Compound, Symmetry, Case, Functional, Remark, ΔE_sub [eV]
RuTlF₆, "R-3, No. 148", "Co substitutional on Ru (Co(Ru)), 1 out of 4", r2SCAN+rVV10, "doubtful: the run may have ended in a false, metastable or unconverged electronic or spin state", 2.47
RuSn₂, "I4/mcm, No. 140", "Rh substitutional on Ru (Rh(Ru)), 1 out of 8", DFT (PBEsol), -, -0.89
La₂AuCu₄Si₃, "C222, No. 21", "Sb substitutional on Si (Sb(Si)) (4-fold site), 1 out of 9", DFT (r2SCAN), -, -0.45
W2MoAl, Ama2, "V substituting for Mo, 1 in 8", DFT (r2SCAN), -, -0.19
tetragonal strontium hafnate, -, "Au substitutional on Hf (Au(Hf)), 1 out of 8", TM, doubtful: it includes the strain energy of another functional's geometry, 11.84
cadmium selenide, "Fm-3m, No. 225", "I substitutional on Se (I(Se)), 1 out of 16", DFT (PBEsol), -, -0.24
TiPt₉Pd₂, "P4/mmm, No. 123", "Cd substitutional on Pd (Cd(Pd)), 1 out of 4", PET-MAD-S 1.6 (machine-learned potential), -, -0.97
BaNi₂P₂O₈, "R-3, No. 148", "Ge substitutional on P (Ge(P)), 1 out of 8", DFT (PBEsol), not the ground state, 3.60
Mg2Pd3Sn3, P63/mcm, "Cd substituting for Mg, 1 in 8", PET-MAD-S 1.6 (machine-learned potential), -, 0.59
HfPdIn₂, "P4/mmm, No. 123", "Ge substitutional on In (Ge(In)), 1 out of 16", mBEEF, doubtful: it includes the strain energy of another functional's geometry, 0.23
argutite (germania), -, "Br substitutional on O (Br(O)), 1 out of 16", DFT (PBEsol), -, 6.32
Pt₃Au, "Cmmm, No. 65", "Ga substitutional on Au (Ga(Au)), 1 out of 8", DFT (PBEsol), -, -1.96
alpha-niobium subcarbide, "Pnma, No. 62", "Ge substitutional on C (Ge(C)), 1 out of 8", rev-vdW-DF2, doubtful: it includes the strain energy of another functional's geometry, 3.85
lead hafnate, "P-1, No. 2", "F substitutional on O (F(O)) (next to 3 Hf), 1 out of 18", DFT (r2SCAN), -, 0.94
V₄In₂CN, "P-3m1, No. 164", "O substitutional on C (O(C)), 1 out of 4", DFT (r2SCAN), -, -1.63
ScNi₂Ge₂, "I4/mmm, No. 139", "Y substitutional on Sc (Y(Sc)), 1 out of 5", DFT (r2SCAN), -, -0.53